We ran PBEsol on the band of the symmetric N-H stretch of weakly hydrogen-bonded NH2 bonded to Si (one mode per cell) at the reacting site after the step N-H* + SiH3(NiPr2) → N-SiH3* + HNiPr2 on β-Si<sub>3</sub>N<sub>4</sub>(0001) with 6.0 NH<sub>2</sub>/nm² and 6.0 NH/nm² (lateral cell size 1.5 nm²) (remark: not checked against measurements; the product may have lower forms; rough, from few k-points) and found that its I<sub>IR</sub> per cell (in-plane, x + y) is 250 km/mol.